Calculated properties

* (C5H5)Hf(N(CH3)2)(a) → Hf(N(CH3)2)(a) + C5H5(a) over Hf/N-terminated HfN(100): rev-vdW-DF2 (remark: close to its periodic image, so may depend on the cell's size) Hf-C distance in the transition state (breaking bond) 3.84 Å, magnitude of the transition state's imaginary frequency (rigid slab) 97 cm-1, net Bader charge on the adsorbate in the transition state -0.73 e, zero-point correction to the forward barrier -0.05 eV
* C diffusion along the coherent interface of Ir(111) with Ru(0001), surface cell ratio 1:1, misorientation 0°, Ru strain ε1 = 0.5%, ε2 = 0.5%: PBEsol (remark: the same calculation in r2SCAN missed its lab check; an idealized interface) migration barrier of the interstitial C (along [-101]) 1.44 eV, migration barrier of the interstitial C (along [1-21]) 1.44 eV
* amorphous InGaZnO_x (In/Ga/Zn molar ratio 2/3/1), Zn atom (bonded to 4 O; 2.24 Å from the defect) at an O vacancy (charge +2; the missing O was bonded to 1 In, 2 Ga and 1 Zn; nearest metals Zn at 2.2 Å, Ga at 2.3 Å, Ga at 2.3 Å, In at 2.5 Å and Ga at 3.3 Å): HSE06 on r2SCAN geometries (remark: such values missed their lab check; a learned potential made the glass; includes a lasting rearrangement of the glass) quadrupole coupling C_Q of ⁶⁷Zn 25.4 MHz
* amorphous Ga-Zn-O with Ga:Zn = 2:1, Zn atom (neighbours O at 1.95, 1.96, 2.03 and 2.46 Å; nearest metal Zn at 3.01 Å; 2.07 Å from the defect) at an O vacancy with one H 3.0 Å away (charge 0; as H on metal; the missing O was bonded to 2 Ga and 2 Zn; the metals nearest to the vacant site are Ga at 1.9 Å, Zn at 2.1 Å, Ga at 2.1 Å, Zn at 3.2 Å and Ga at 3.2 Å): LAK on r2SCAN geometries (remark: not checked against measurements; a learned potential made the glass; the isotropic part lacks core polarization; this form is never the stable one in HSE06) isotropic ⁶⁷Zn hyperfine coupling 44.2 MHz, principal ⁶⁷Zn hyperfine value (smallest in size) 40.8 MHz, principal ⁶⁷Zn hyperfine value (middle in size) 41.2 MHz, principal ⁶⁷Zn hyperfine value (largest in size) 50.5 MHz
* InN, iridium substituting for indium: DD-RSH-CAM + a hydrogenic model with r2SCAN's band mass (remark: an unsure finite-size correction; spin-orbit coupling matters here, and is left out; less sure for a partly filled d or f shell; this method missed its lab check) transition level above valence band (+2/+1) 0.66 eV, transition level below conduction band (+2/+1) 0.02 eV, transition level above valence band (+1/0) 0.68 eV, transition level below conduction band (+1/0) 0.00 eV
* Al(CH2)(CH3)Cl + NH3 abstraction channel of the gas-phase Al(CH3)2Cl + NH2 reaction: transition-state theory with Eckart tunneling on PW6B95-D3(BJ)//ωB97X-D3(BJ) (remark: overstated, as the saddle lies below the reactants) log10 of the rate constant in cm³ molecule⁻¹ s⁻¹ (100 °C, high-pressure limit) -9.5, log10 of the rate constant in cm³ molecule⁻¹ s⁻¹ (200 °C, high-pressure limit) -10.0, log10 of the rate constant in cm³ molecule⁻¹ s⁻¹ (300 °C, high-pressure limit) -10.5, log10 of the rate constant in cm³ molecule⁻¹ s⁻¹ (400 °C, high-pressure limit) -10.8
* Si–O bond cleavage in Si(OH)2F-OSiH3 (a cluster model of SiO2) by HF in aqueous solution, +1 explicit H2O, [etchant] = 1 M, associative route: ωB97M-V/SMD//B3LYP-D4 (remark: this method missed its lab check) electronic energy of the reactant complex relative to the separated reactants -25.3 kJ/mol, electronic energy of the first transition state relative to the separated reactants (Si-F forms and 2 H transfers) -1.3 kJ/mol, electronic energy of the first intermediate relative to the separated reactants (adduct) -39.0 kJ/mol, electronic energy of the second transition state relative to the separated reactants (2 H transfers) -1.6 kJ/mol, electronic energy of the second intermediate relative to the separated reactants (adduct) -24.2 kJ/mol, electronic energy of the third transition state relative to the separated reactants (Si-O breaks) -18.6 kJ/mol
* Ag (space group Fm-3m), isolated 0.71 nm thick (111) slab, 3 layers of atoms, upper face decorated with ordered oxygen adatoms (6.9 nm⁻²), J ∥ [1-21], T = 300 K: RPBE on rescaled r2SCAN geometries (remark: not checked against measurements) ballistic conductance per width 5.31 G₀/nm, ballistic conductance per cross-sectional area 0.565 ×10¹⁵ S/m², ratio to the bulk's ballistic conductance per area 0.681, ratio to the bulk's conductivity (at the same constant relaxation time) 0.370, share of the ballistic conductance in the majority spin channel 55 %, ratio to the clean film's ballistic conductance (along the same crystal direction) 0.650
* additional H atom in a-TaC, before zero-point correction, for one supercell, atom in its lowest-energy position 1.97 Å, 2.02 Å and 2.03 Å from three nearby Ta atoms: PBEsol on rescaled r2SCAN geometries (remark: not checked against measurements; a learned potential made the glass) solution energy at the most stable site (per atom, from H2 gas) -0.50 eV
* substitutional S at a top-layer Si site of the Si/Ti-terminated Ti5Si3(0001) surface: BEEF-vdW on rescaled rev-vdW-DF2 geometries (remark: the same calculation in rev-vdW-DF2 missed its lab check on pure metals; reference state: not fully relaxed) segregation energy (from the like site 5.1 Å deep, negative if this site is favored) -1.54 eV
* m-Hf0.5Zr0.5O2 (111) slab in vacuum (P21/c, 6 cation layers), Hf and Zr in alternate planes, bare, doped with 1 La for Hf and 1 interstitial H per 49 Å² cell, dopants in the middle layers: r2SCAN+rVV10 (remark: not checked against measurements; the k-mesh can miss a band edge) ionisation energy (face with the higher vacuum level) 7.12 eV, ionisation energy (face with the lower vacuum level) 7.08 eV, electron affinity (face with the higher vacuum level) 2.94 eV, electron affinity (face with the lower vacuum level) 2.90 eV, calculated band gap (counting any surface states) 4.18 eV
* RhSi (space group Pnma), dissolved Ga, rich limits set by the pure elements or spontaneous vacancies, ignoring other compounds: optB86b-vdW on r2SCAN geometries (remark: not checked against measurements) equilibrium activation energy of diffusion as an interstitial, from its most stable site (Rh-rich) 3.84 eV, equilibrium activation energy of diffusion as an interstitial, from its most stable site (Si-rich) 2.27 eV
* a-HfO2 (6.7 OH/nm²), F atom (bonded to C, and to Hf of the surface) of intact adsorbed CH3F, surface coverage 0.84 nm⁻²: PBEsol ΔSCF on r2SCAN+rVV10 geometries (remark: its lab check passed, but had no case like this; one small patch, and a learned potential made the glass) core-level F 1s binding energy (from the vacuum level of the adsorbate-free surface, calibrated to one measured line) 692.21 eV
* gaseous SePh2, name: diphenylselenium: ωB97M-V//ωB97X-D3(BJ) Se 4p share of the orbital emptied by vertical ionization 64 %, C 2p share of the orbital emptied by vertical ionization 34 %, root-mean-square radius of the orbital emptied by vertical ionization 2.3 Å
* clean iridium (111) surface, ordered monolayer of the carboxylic acid C12H24O3 (R-COOH → RCOO* + ½ H2, R = 11-hydroxyundecyl), 3.93 molecules/nm², 1 per cell: rev-vdW-DF2 (remark: not checked against measurements) work function of the uncoated surface 5.78 eV
* amorphous In-Zn-O with In:Zn = 1:2, O atom (neighbours In at 2.05 Å (which has 4 O), In at 2.20 Å (6 O), In at 2.45 Å (6 O), In at 2.49 Å (6 O); 2.19 Å from the defect) at an O vacancy (charge +2; the missing O was bonded to 2 In and 2 Zn; nearest metals In at 2.2 Å, Zn at 2.2 Å, In at 2.3 Å, Zn at 2.8 Å and Zn at 3.4 Å): r2SCAN (remark: not checked against measurements; a learned potential made the glass; without the cell's charged background, about 0.2 eV higher per unit of positive charge; with the core hole its sign may differ) initial-state O 1s binding-energy shift (relative to its element's mean in the defect-free film) 0.51 eV, initial-state O 1s binding-energy shift (relative to the same atom without the defect) 0.60 eV
* ZnF2 (110), reaction Zn(NMe3)2* + 2 F* → Zn vacancy + ZnF2(NMe3)2(g) at a top Zn atom (originally bonded to 5 F), periodic surface cell, 1.65 nm² in area: r2SCAN+rVV10 (remark: not checked against measurements; a state may be metastable) desorption energy of the etch product 3.22 eV
* NiSi2 (space group Fm-3m), Mo on Ni's site, rich limits set by the pure elements or spontaneous vacancies, ignoring other compounds: optB86b-vdW on r2SCAN geometries (remark: not checked against measurements) solution energy (Ni-rich, Mo from bulk Mo) 1.64 eV, solution energy (Si-rich, Mo from bulk Mo) 0.66 eV
* AlN, antimony substituting for nitrogen, charge -1, spin 1/2, about Cs symmetry, nucleus: Al with 4 N at 1.86 to 1.93 Å and 1 Al at 2.63 Å, 2.63 Å from the atom with the most spin, mean of 2 alike: HSE06 quadrupole coupling eQVzz/h of ²⁷Al 3.10 MHz, field-gradient asymmetry η 0.62, net spin on the atom (in its Voronoi cell) 0.106 electrons, net s spin on the atom (in its PAW sphere) 0.001 electrons, net p spin on the atom (in its PAW sphere) 0.015 electrons, net d spin on the atom (in its PAW sphere) 0.015 electrons
* α-cristobalite SiO2(101) at 4.9 single silanols nm⁻² after addition of HCl (2.5 nm⁻²), one impact of a neutral 50 eV Ar atom, incident along the normal, aimed at a point 0.1 Å from the highest Si atom, on a line that passes 1.16 Å from H 0.5 Å above the top and 0.81 Å from O 0.1 Å below the top, slab at 0 K, depths below the host's highest atom, negative above it: r2SCAN molecular dynamics (remark: one trajectory, not a mean) distance from the projectile to its nearest atom (at 22.9 fs) 1.60 Å, distance from the projectile to its nearest atom (at 28.7 fs) 1.80 Å, distance from the projectile to its nearest atom (at 75.3 fs) 2.82 Å, distance from the projectile to its nearest atom (at 126.3 fs) 3.19 Å, distance from the projectile to its nearest atom (at 180.5 fs) 2.81 Å, distance from the projectile to its nearest atom (at 254.9 fs) 3.53 Å
* AlClI2 adsorbed on Al-terminated Ni2Al3(10-11): detailed balance with unit sticking on r2SCAN+rVV10//rev-vdW-DF2 (remark: the same calculation in rev-vdW-DF2 missed its lab check on binding energies) log10 of the desorption rate constant in s⁻¹ (200 °C) -13.4, log10 of the desorption rate constant in s⁻¹ (300 °C) -8.1, log10 of the desorption rate constant in s⁻¹ (400 °C) -4.4
* GaN, iron substituting for gallium complexed with hydrogen in an interstitial position, net spin moment: 5 μB for charge +1, 4 μB for charge 0, metastable defect configuration for charge +1: HSE06 mass-weighted displacement ΔQ between the charge states (+1/0) 4.29 amu^½ Å, largest displacement of an atom between the charge states (+1/0) 1.04 Å
* amorphous Ga-Zn-O with Ga:Zn = 1:2, H atom (of a hydroxyl; nearest O at 0.996 and 1.73 Å; its O has Ga at 1.84 Å (which has 4 O), Ga at 1.88 Å (4 O)) at interstitial H (charge -1; as a hydroxyl; nearest metals Ga at 2.4 Å, Ga at 2.5 Å, Zn at 2.8 Å, Ga at 2.8 Å and Zn at 3.3 Å): r2SCAN (remark: such values missed their lab check, which had only other elements; a learned potential made the glass; it may ionize in a larger cell; metals trap two of the electrons, and in HSE06 such forms are almost never as stable as charge +1; includes a lasting rearrangement of the glass) quadrupole coupling C_Q of ²H 0.205 MHz, field-gradient asymmetry η 0.10
* isolated Cr atom on suspended defect-free single-layer 2H-MoS2, strained 4% biaxially in tension: r2SCAN+rVV10 (remark: this method missed its lab check) binding energy (at its deepest site, against the free atom, positive if bound) 1.86 eV, energy relative to the free atom (at the transition state for passing through) -0.09 eV, energy relative to bulk Cr (at its deepest site) 1.89 eV, energy relative to bulk Cr (at the transition state for passing through) 3.66 eV
* amorphous SiO2 capped with amorphous Al2O3, Si atom (bonded to 3 O at 1.58 to 1.62 Å and 1 F at 1.70 Å; bonded to the added F; 0.2 Å into the amorphous Al2O3 from the interface) at an O vacancy with added 2 F (charge 0; 0.2 Å into the amorphous Al2O3 from the interface) in a stack: PBEsol ΔSCF on HSE06 geometries (remark: atoms' shifts narrowly missed their lab check; one small model of the interface; the frozen core made Si's shifts 12% too large in test molecules) core-level Si 2p binding-energy shift (relative to the same atom without the defect) 1.24 eV, initial-state part of the Si 2p shift (relative to the same atom without the defect) 1.19 eV, final-state (screening) part of the Si 2p shift (relative to the same atom without the defect) 0.05 eV
* intermediate of the gas-phase ligand exchange Hf(N(CH3)2)3Cp + AlCl3 → Hf(N(CH3)2)2CpCl + Al(N(CH3)2)Cl2, spin singlet, new bonds made and old ones not yet broken, off-path: ωB97X-D3(BJ) Hf-N distance (bond that the reaction breaks) 2.30 Å, Hf-N Mayer bond order (bond that the reaction breaks) 0.48, Al-Cl distance (bond that the reaction breaks) 2.18 Å, Al-Cl Mayer bond order (bond that the reaction breaks) 0.86, Hf-Cl distance (bond that the reaction forms) 2.83 Å, Hf-Cl Mayer bond order (bond that the reaction forms) 0.37
* bare 4H-SiC(11-20), etch step SF6(g) → 4 F (each on 1 Si) + SF2 (on 1 C) (SF6 breaking its S-F bond), 1.07 nm² cell: RPBE//r2SCAN+rVV10 (remark: not checked against measurements; a spin crossing wasn't calculated; its electronic state is in doubt) reverse barrier 9.09 eV
* Si3H8/PtSi(011) (b < a < c setting, Si-terminated) with 15.8 Si/nm² preadsorbed, slab area 1.58 × 10⁻¹⁴ cm² per cell: r2SCAN+rVV10//rev-vdW-DF2 (remark: the same calculation in rev-vdW-DF2 missed its lab check on clean surfaces; the search may have missed a lower arrangement of the layer) adsorption energy (negative if bound) -0.54 eV, change in adsorption energy from the clean surface (positive if weaker) -0.02 eV
* Al(CH3)2Cl adsorbed on the mixed aluminum/iridium-terminated (110) face of IrAl already covered with 7.8 CH3 species per square nanometer, slab area 1.02 × 10⁻¹⁴ cm² per cell: r2SCAN+rVV10//rev-vdW-DF2 (remark: the same calculation in rev-vdW-DF2 missed its lab check on clean surfaces; it binds differently on the clean surface) change in adsorption energy from the clean surface (positive if weaker) 1.44 eV
* O_i defect in amorphous In-Ga-Zn oxide, cation ratio In:Ga:Zn = 1:2:1, at a site where it rests at charge 0 as a peroxide ion, with O bonded to Ga at 1.91 Å, Zn at 1.94 Å, and O bonded to Ga at 1.87 Å: HISS (remark: a learned potential made the glass; not checked against measurements, and a related check on crystals missed; a single hole may be bound too weakly; one site in one model; includes a lasting rearrangement of the glass) transition level below conduction band (-1/-2) 2.05 eV, transition level above valence band (-1/-2) 1.69 eV
* monoclinic ZrO2 (space group P21/c), Ni on Zr's site, charge +2, spin 1, about C1 symmetry, nucleus: O with 1 Ni at 1.92 Å and 2 Zr at 2.38 to 2.55 Å, with the most spin: HSE06 (remark: a lower, rearranged state exists) isotropic ¹⁷O hyperfine coupling a -31.4 MHz, axial ¹⁷O hyperfine coupling b (A∥ = a + 2b) -64.6 MHz, quadrupole coupling eQVzz/h of ¹⁷O -12.9 MHz, field-gradient asymmetry η 0.73, net spin on the atom (in its Voronoi cell) 0.962 electrons, net s spin on the atom (in its PAW sphere) 0.015 electrons
* In2O3 (amorphous), In atom (bonded to 6 O; 3.90 Å from the defect) at interstitial H (charge -1; as H on metal; nearest metals In at 1.9 Å, In at 2.0 Å, In at 2.8 Å, In at 3.3 Å and In at 3.6 Å): r2SCAN (remark: such values missed their lab check, which had only other elements; a learned potential made the glass; usually not the lowest form at this charge) quadrupole coupling C_Q of ¹¹⁵In -191 MHz, field-gradient asymmetry η 0.02